DFT results

With r²SCAN, we obtain for half-Heusler TiCoAs (remark: signs depend on the cell's orientation) a piezoelectric stress constant (e$_{14}$) of -0.67 C m⁻².
Calculations on KZnBe$_3$F$_9$ (No. 188) with r²SCAN (remark: signs depend on the cell's orientation) yield a piezoelectric coefficient d$_{22}$ of 1.2 pC/N.
Calculations on BaYCuFeO$_5$ (No. 99) with r2SCAN+U yield a pressure shift rate of the highest-frequency vibrational mode of 4.2 cm-1/GPa, a Grüneisen parameter of the highest-frequency mode of 0.71 and an elastic bulk modulus of 105 GPa.
With r²SCAN, we obtain for FeNiAs (No. 6) a cell volume per atom of 12.9 Å3/atom.
With r²SCAN, we obtain for CaZnGe$_2$O$_6$ (No. 15) an average phonon frequency of the Ca atoms of 234 cm⁻¹, an average phonon frequency of the Zn atoms of 187 cm⁻¹, an average phonon frequency of the Ge atoms of 298 cm⁻¹ and an average phonon frequency of the O atoms of 465 cm⁻¹.
Calculations on n-type carriers in Ca$_3$PbH$_2$ (No. 63) with r2SCAN + spin-orbit coupling (remark: The undoped crystal's own electrons and holes change the coefficient by 10 μV/K or more up to 10¹⁸ per cm³ at 300 K, up to 10¹⁹ at 600 K and up to 10¹⁹ at 900 K, and the second set's often at heavier doping and lower temperature too. Those values hang on the gap, and on giving electrons and holes the same relaxation time. r2SCAN usually makes a gap too narrow. HSE06 gives these bands a gap of 0.26 eV) yield a peak τ-scaled power factor σS²/τ at 300 K of 3.2 ×10¹⁰ W/(m K² s), a peak τ-scaled power factor σS²/τ at 600 K of 8.1 ×10¹⁰ W/(m K² s) and a peak τ-scaled power factor σS²/τ at 900 K of 13 ×10¹⁰ W/(m K² s).
With r²SCAN, we obtain for half-Heusler YNiSb a vibrational Helmholtz free energy at 50 K of 28 meV atom⁻¹, a vibrational Helmholtz free energy at 100 K of 24 meV atom⁻¹, a vibrational Helmholtz free energy at 200 K of 4 meV atom⁻¹, a vibrational Helmholtz free energy at 298 K of -26 meV atom⁻¹, a vibrational Helmholtz free energy at 600 K of -164 meV atom⁻¹ and a vibrational Helmholtz free energy at 1000 K of -407 meV atom⁻¹.
With r2SCAN+rVV10 and r2SCAN, we obtain for Ag$_2$ZnI$_4$ (No. 31) a wavenumber of the most intense infrared band of 173 cm⁻¹, a highest infrared intensity among the vibrational modes of 79.3 km/mol, a total IR intensity of 388 km/mol and a highest polar LO phonon frequency of 187 cm⁻¹.
With r²SCAN, we obtain for CdTcO4Cl (C2/m) (remark: has imaginary modes) a wavenumber of the most imaginary phonon mode of -35 cm⁻¹, an upper limit of the phonon spectrum of 989 cm⁻¹ and a frequency of the highest longitudinal optical (LO) mode at the Γ point of 989 cm⁻¹.
Calculations on CsSbO2 (C2/c) with r²SCAN yield an electronic part of the relative permittivity (ε$_{el}$) of 3.38, a vibrational part of the static dielectric constant of 5.91, a refractive index (RI) of 1.84, an optical anisotropy Δn of 0.233, a normal-incidence reflectance below the band gap of 0.087 and an electronic polarizability α$_e$ of 10.2 Å³ per formula unit.
Calculations on Fe$_2$PdO$_5$ (No. 15) (calculated at 600 K) with r2SCAN+U yield a wavenumber below which modes carry 50% of the heat in a polycrystal with 100 nm grains of 89 cm⁻¹ and a wavenumber below which modes carry 90% of the heat in a polycrystal with 100 nm grains of 246 cm⁻¹.
With r2SCAN+rVV10, we obtain for InAlSnF6 (Cm) a constant-volume specific heat capacity at 298 K of 0.509 J g⁻¹ K⁻¹.
With r2SCAN+rVV10, we obtain for Na$_6$CaI$_8$ (No. 225) an average phonon frequency of the Na atoms of 131 cm⁻¹, an average phonon frequency of the Ca atoms of 163 cm⁻¹ and an average phonon frequency of the I atoms of 65 cm⁻¹.
Calculations on holes in TmAuSn (F-43m) with r2SCAN + spin-orbit coupling (remark: The undoped crystal's own electrons and holes change the coefficient by 10 μV/K or more up to 10²⁰ per cm³ at 300 K, up to 10²⁰ at 600 K and up to 10²⁰ at 900 K, and the second set's often at heavier doping and lower temperature too. Those values, of which some even have their sign reversed, hang on the overlap, and on giving electrons and holes the same relaxation time. r2SCAN can close a real gap. In the DFT code and without spin-orbit coupling, HSE06 gives these bands a gap of 0.19 eV) yield a Seebeck coefficient at 600 K and a carrier concentration of 1e+18 cm⁻³ of -37 μV/K, a Seebeck coefficient at 600 K and a carrier concentration of 1e+19 cm⁻³ of -30 μV/K, a Seebeck coefficient at 600 K and a carrier concentration of 1e+20 cm⁻³ of 35 μV/K and a Seebeck coefficient at 600 K and a carrier concentration of 1e+21 cm⁻³ of 46 μV/K.
Calculations on PdSiSe3 (C2/m) with HSE06 yield an electronic part of the relative permittivity (ε$_{el}$) of 7.38, a refractive index (RI) of 2.72, an optical anisotropy Δn of 0.824, a normal-incidence reflectance below the band gap of 0.213 and an electronic polarizability α$_e$ of 19.4 Å³ per formula unit.
With r²SCAN, we obtain for SrTi$_2$O$_5$ (No. 5) an electron Fröhlich coupling constant of 3.01, a binding energy of the electron polaron of 207 meV, an electron-polaron mass m$_{pol}$ of 2.1 m_e and an average LO phonon energy of 67 meV.
With r²SCAN, we obtain for MgCd$_4$O$_5$ (No. 82) an average phonon frequency of the Mg atoms of 348 cm⁻¹, an average phonon frequency of the Cd atoms of 119 cm⁻¹ and an average phonon frequency of the O atoms of 406 cm⁻¹.
Calculations on YScS$_3$ (No. 62) with r²SCAN yield a root mean square displacement (RMSD) of S along the crystallographic a axis at 298 K of 0.088 Å, an rms displacement of S along the b axis at 298 K of 0.105 Å and a square root of the c-axis mean-square displacement (MSD) of S at 298 K of 0.096 Å.
With r2SCAN + spin-orbit coupling, we obtain for n-type carriers in K$_2$LiBO$_3$ (No. 5) a peak τ-scaled power factor σS²/τ at 300 K of 3.1 ×10¹⁰ W/(m K² s), a peak τ-scaled power factor σS²/τ at 600 K of 8.5 ×10¹⁰ W/(m K² s) and a peak τ-scaled power factor σS²/τ at 900 K of 15 ×10¹⁰ W/(m K² s).
Calculations on CaHf(BO3)2 (R-3) (at 300 K) with r²SCAN yield a 50% thermal conductivity accumulation frequency of 61 cm⁻¹ and a 90% thermal conductivity accumulation frequency of 200 cm⁻¹.
Calculations on Li2FeSiO4 (Pmn21) with r2SCAN+U and HSE06 yield a C$_{44}$ of 36.3 GPa, a C$_{55}$ of 49.5 GPa and a C$_{66}$ of 48.2 GPa.
With r²SCAN, we obtain for α-LaB$_3$O$_6$ (calculated at 300 K) a median phonon group velocity (heat-carrying modes, κ$_{max}$ direction) of 3.1 km/s and a median τ$_{ph}$ (heat carriers, highest-κ direction) of 2.7 ps.
Calculations on Ba$_3$Zn$_2$P$_4$ (No. 12) (calculated at 600 K) with r2SCAN+rVV10 yield a median mean free path of heat-carrying phonons of 16 nm, a thermal-conductivity-weighted median phonon group velocity of 2.3 km/s and a median τ of heat-carrying phonons of 6.2 ps.
Calculations on MgZnSe$_2$ (No. 31) (calculated at 300 K) with r2SCAN+rVV10 yield a 50% thermal conductivity accumulation frequency of 43 cm⁻¹ and a 90% thermal conductivity accumulation frequency of 93 cm⁻¹.